Ge3SiSn4 [P3m1] / r2SCAN / density of states within about 0.4 eV of the Fermi energy: 0.038 states/eV per atom / enthalpy of mixing ΔH_mix from the P63/mmc end members SnGe and SnSi: 3.085 meV/atom